Calculated properties

Sr2CdPSb in No. 36, fixed Sr2CdAsSb cell | r2SCAN | lowest zone-centre optic mode frequency (negative when imaginary) 51.10 cm^-1
AgAuAlAsS4 in No. 1 | HISS (remark: doubtful: it relaxed to a cell whose proportions differ from the given one's by over 8%) | hole effective mass mh* harmonically averaged over directions 1.284 m0 | highest phonon frequency at q = 0 for the cell used in the calculation 526.5 cm^-1
InAlN2 in No. 156, under uniaxial strain of +1.6% in the [1-100] direction | PBEsol | cell volume per atom 13.0 Å^3/atom
Mg2Cd3Se5 in No. 166 | PBEsol (remark: without LO-TO splitting) | maximum zone-center phonon frequency (no LO-TO splitting) 293 cm^-1
SrPt4Ag in No. 216 | PET-MAD-S 1.6 (machine-learned potential) | bulk modulus 142 GPa
ScCo2Al in Fm-3m | HSE03 (remark: doubtful: the run may have ended in a false, metastable or unconverged electronic or spin state) | cell volume per atom 12.9 Å^3/atom
Sc3Pt2Al in Immm, -2% biaxial strain in the (001) plane | PBEsol | cell volume per atom 18.1 Å^3/atom
HgZn3SeTe3 in No. 25, +3.38% shear, axes [100] and [010] | PBEsol | computed minimum direct band gap 0.329 eV